First-principles data

crystal & symmetry & case & theory & remark & result \\
\hline
AgTlGeCl$_{6}$ & P312 & - & SevenNet-l3i5 (machine-learned potential) & - & volume 30.2 Å³ per atom \\
Y$_{2}$AsN & P4/mmm & at 5 GPa & LDA & without LO-TO splitting & highest zone-center phonon frequency 321 cm⁻¹ \\
Ti$_{4}$MoNi & P4/mmm & - & vdW-DF3-opt2 & - & volume 15.1 Å³ per atom \\
Cs$_{2}$KLa$_{3}$Se$_{6}$ & C2/m & - & PBEsol & - & formation energy -1.78 eV per atom \\
Sn2AsSe & R-3m & on the lattice of Sn2AsTe & r²SCAN & - & resistivity times mean free path, ρλ (in the basal plane) 11.53 10⁻¹⁶ Ω m²; resistivity times mean free path, ρλ (along c) 14.49 10⁻¹⁶ Ω m² \\
BSe & P6$_{3}$/mmc & - & LDA & - & density of states within about 0.2 eV of the Fermi level 0.196 states/eV per atom; mean Fermi velocity 10.43 10⁵ m/s \\
Ruddlesden-Popper Ba2SnO4 & I4/mmm & +1.6% biaxial strain in the (001) plane & TM & - & energy relative to the unstrained cell 4.959 meV/atom; mean in-plane stress, positive in tension 3.028 GPa \\
B$_{4}$Al$_{2}$PSb$_{5}$ & P3m1 & - & r²SCAN & - & density 5.042 g/cm³; mean distance to the nearest neighbour 2.273 Å; lattice constant a 3.805 Å; lattice constant c 19.36 Å; mean distance from the B site to its 4 nearest neighbours 2.297 Å \\
ordered Hf$_{0.5}$Zr$_{0.5}$PtSe$_{2}$Te$_{2}$ & C2/m & - & optB88-vdW & doubtful: it includes the strain energy of another functional's geometry & formation energy -0.61 eV per atom \\
InGa$_{2}$Sb$_{3}$ & I-4m2 & at 1 GPa & r²SCAN & - & lattice constant a 4.406 Å; lattice constant c 18.75 Å; density 5.654 g/cm³; mean distance to the nearest neighbour 2.679 Å; shortest distance from Ga to its first shell of neighbours 2.656 Å; longest distance from Ga to its first shell of neighbours 2.662 Å \\
Lu$_{2}$TeH$_{4}$ & R-3m & - & AM05 & - & hole mass (harmonic mean over directions) 0.081 m_e \\
V$_{3}$Mo$_{3}$Sb$_{2}$ & R32 & - & rVV10 & - & density of states within about 0.2 eV of the Fermi level 0.685 states/eV per atom \\